First-principles data

Task: estimate the r2SCAN+rVV10 result for one Ar atom in GeO<sub>2</sub> glass (at one cell's bottleneck, in a ring of 7 Ge and 7 O atoms, centred 2.11 Å from the nearest atom of the undisturbed glass, closest contact Ar to O 2.73 Å) (remark: a learned potential made the glass).
Answer: hop length d over the migration barrier 7.3 angstrom, net displacement of the most displaced host atom in the barrier-crossing event 0.5 angstrom, barrier height of that single hop above the higher of its two minima, at coarser numerical settings 0.77 eV and single-hop migration barrier from the deeper site (coarser settings) 0.85 eV

Task: estimate the r2SCAN+rVV10 result for one N2 molecule in GeSe<sub>2</sub> glass (diffusion bottleneck in a single cell, its center 2.51 Å from the closest atom of the guest-free glass, closest contact d(N–Se) = 2.97 Å) (remark: a learned potential made the glass).
Answer: hop length d over the migration barrier 5.1 angstrom, net displacement of the most displaced host atom in the barrier-crossing event 1.0 angstrom, barrier height of that single hop above the higher of its two minima, at coarser numerical settings 0.18 eV and single-hop migration barrier from the deeper site (coarser settings) 0.85 eV

Task: estimate the r2SCAN+rVV10 result for one Kr atom in Ga<sub>2</sub>O<sub>3</sub> glass (at one cell's bottleneck, in a ring of 6 Ga and 6 O atoms, centred 1.69 Å from the nearest atom of the undisturbed glass, closest contact Kr to O 2.55 Å) (remark: a learned potential made the glass; bonds of the glass change).
Answer: hop length d over the migration barrier 2.4 angstrom, net displacement of the most displaced host atom in the barrier-crossing event 1.7 angstrom, barrier height of that single hop above the higher of its two minima, at coarser numerical settings 0.34 eV and single-hop migration barrier from the deeper site (coarser settings) 1.60 eV

Task: estimate the r2SCAN+rVV10 result for one H2 molecule in GeSe glass (diffusion bottleneck in a single cell, its center 2.11 Å from the closest atom of the guest-free glass, closest contact d(H–Se) = 2.54 Å) (remark: a learned potential made the glass).
Answer: hop length d over the migration barrier 4.8 angstrom, net displacement of the most displaced host atom in the barrier-crossing event 0.3 angstrom, barrier height of that single hop above the higher of its two minima, at coarser numerical settings 0.22 eV and single-hop migration barrier from the deeper site (coarser settings) 0.50 eV

Task: estimate the r2SCAN+rVV10 result for one H2O molecule in borosilicate glass with four B to 15 Si (modelled as Si30B8O72) (at one cell's bottleneck, in a ring of 6 Si, 4 B and 10 O atoms, centred 1.55 Å from the nearest atom of the undisturbed glass, closest contact H to O 1.86 Å) (remark: the glass is a bond-switching model; a lower path may be missing).
Answer: hop length d over the migration barrier 2.6 angstrom, net displacement of the most displaced host atom in the barrier-crossing event 1.0 angstrom, barrier height of that single hop above the higher of its two minima, at coarser numerical settings 0.03 eV and single-hop migration barrier from the deeper site (coarser settings) 0.82 eV

Task: estimate the r2SCAN+rVV10 result for one NH3 molecule in TiSi<sub>2</sub>O<sub>6</sub> glass (at one cell's bottleneck, in a ring of 3 Ti, 6 Si and 9 O atoms, centred 2.25 Å from the nearest atom of the undisturbed glass, closest contact H to O 1.79 Å) (remark: a learned potential made the glass; bonds of the glass change; counted from a lower form of the glass; a lower path may be missing).
Answer: hop length d over the migration barrier 2.2 angstrom, net displacement of the most displaced host atom in the barrier-crossing event 0.7 angstrom, barrier height of that single hop above the higher of its two minima, at coarser numerical settings 0.66 eV and single-hop migration barrier from the deeper site (coarser settings) 0.85 eV